Within r2SCAN+rVV10, CaSe<sub>2</sub>Sn [Imma] is found to have a shear modulus of 31 GPa and a Young's modulus of 77 GPa.
SrCo2Al9 [P6/mmm] was studied in r2SCAN meta-GGA, where its bulk modulus equals 91 GPa.
Within HSE06 hybrid DFT, BaO<sub>6</sub>SrTi<sub>2</sub> [P4/mmm] is found to have a volume of 12.2 Å³/atom.
NiPd<sub>3</sub> [P-3m1] was studied in r2SCAN meta-GGA (remark: the magnetic order is undecided), where its largest atomic moment equals 1.21 μB, its magnetisation equals 0.00 T, its size of the spin polarisation at Fermi level equals 0.00 % and its lead of parallel spins over the best other order equals 0.0 meV per magnetic atom.
Within r2SCAN meta-GGA, Cr3Os2Ag2 [I4/mmm] is found to have a volume of 15.0 Å³/atom.
Al<sub>3</sub>FeMo<sub>2</sub> [R-3m] was studied in r2SCAN meta-GGA, where its largest atomic moment equals 2.00 μB, its magnetisation equals 0.23 T, its size of the spin polarisation at Fermi level equals 23 % and its lead of parallel spins over the best other order equals 20 meV per magnetic atom.
Within r2SCAN meta-GGA, CrNaO<sub>4</sub>Ti [P2<sub>1</sub>/c] is found to have a shear modulus of 94 GPa and a Young's modulus of 235 GPa.
Cl<sub>4</sub>Li<sub>2</sub>Mg [Fd-3m] was studied in r2SCAN+rVV10, where its bulk modulus equals 36 GPa.
Within r2SCAN meta-GGA, B<sub>4</sub>C<sub>5</sub>Ta<sub>6</sub> [P-3m1] is found to have a magnetic moment of 0.00 μB/atom.
Measurements on GaTe (phase not stated) find a band gap of 1.65 eV (direct). GaTe [R3m] was studied in evGW0, where its theoretical band gap equals 1.38 eV.
The (011) surface of Cs2C2O4 [Pbam] was studied in r2SCAN meta-GGA, where its surface energy equals 0.19 J/m2.
In3DyO6 [#54] was studied in r2SCAN meta-GGA (remark: 4f levels left out), where its theoretical band gap equals 2.20 eV.
N<sub>17</sub>Nb<sub>16</sub> [I-4m2] was studied in r2SCAN meta-GGA, where its density equals 8.07 g/cm³, its energy above competing phases equals 29 meV/atom, its cohesive energy equals 6.88 eV/atom and its states at Fermi level equals 0.17 per eV per atom.
Within r2SCAN meta-GGA, a (11-21) slab of MoScW<sub>2</sub> [P3m1] is found to have a surface energy of 2.75 J/m2.
Within r2SCAN meta-GGA, Rh<sub>4</sub>Si<sub>3</sub>Sr [P4/mmm] is found to have a shear modulus of 65 GPa and a Young's modulus of 161 GPa.
Within HSE06 hybrid DFT, H<sub>8</sub>K<sub>2</sub>Zn<sub>3</sub> [Pc] is found to have a theoretical band gap of 4.96 eV.
Al<sub>3</sub>Be<sub>2</sub>Li<sub>3</sub>S<sub>10</sub>Zn<sub>2</sub> [P2<sub>1</sub>] was studied in r2SCAN meta-GGA, where its magnetic moment equals 0.00 μB/atom.
Within r2SCAN meta-GGA, the (110) surface of Li2Ga2TiGeO8 [P2221] is found to have an ionization potential of 6.68 eV.
NaSe<sub>2</sub>Si [P2/c] was studied in r2SCAN+rVV10, where its volume equals 25.3 Å³/atom.
Within r2SCAN meta-GGA, the (11-3) surface of Zr5Ge2 [C2/c] is found to have a work function of 3.73 eV.
Within r2SCAN, against HSE06's band edges, C vacancy in LiBeAl3Si33C36 [Cm] is found to have a defect's donor level, below the conduction-band bottom of 1.32 eV, a defect's acceptor level, above the valence-band top of 2.19 eV and a defect's deepest level, from the nearer band edge of 1.34 eV.
Hf<sub>6</sub>N<sub>10</sub>ScTi [Cm] was studied in r2SCAN meta-GGA, where its magnetic moment equals 0.00 μB/atom.
Al<sub>3</sub>Mo<sub>8</sub>N<sub>16</sub> [R-3m] was studied in r2SCAN meta-GGA, where its shear modulus equals 205 GPa and its Young's modulus equals 502 GPa.
Within r2SCAN+U, scaled to measurement, takedaite (B<sub>2</sub>Ca<sub>3</sub>O<sub>6</sub>) is found to have an energy of Mn²⁺'s emission from r2SCAN+U of 2.20 eV.
Ta7C8 [Fm-3m] (no spin) was studied in r2SCAN meta-GGA, where its density equals 12.95 g/cm³, its cohesive energy equals 8.21 eV/atom and its states at Fermi level equals 0.197 per eV per atom.
Within r2SCAN meta-GGA, a (110) slab of AcCo<sub>2</sub>Si<sub>2</sub> [P2<sub>1</sub>/c] (nonmagnetic calculation) is found to have a surface energy of 1.33 J/m2.
Within G0W0@r2SCAN, I<sub>3</sub>KP<sub>2</sub>Sr<sub>4</sub> [R-3m] (start: r²SCAN) is found to have a least direct gap by G0W0 from r2SCAN of 3.12 eV and an excess of the least direct gap over the band gap by G0W0 from r2SCAN of 0.07 eV.
Within r2SCAN meta-GGA, GeSi<sub>4</sub>Ti<sub>11</sub> [I422] is found to have a bulk modulus of 143 GPa.
CdBe3Se4 [Pna21] was studied in r2SCAN+rVV10, where its density equals 4.89 g/cm³ and its cohesive energy equals 3.83 eV/atom.
Within LAK, KN<sub>2</sub>Nb [P4<sub>1</sub>2<sub>1</sub>2] is found to have a theoretical band gap of 2.21 eV.
W7N8 [Ama2] was studied in r2SCAN meta-GGA, where its volume equals 10.6 Å³/atom.
CaI<sub>6</sub>MgPb [P312] was studied in r2SCAN+rVV10, where its magnetic moment equals 0.00 μB/atom.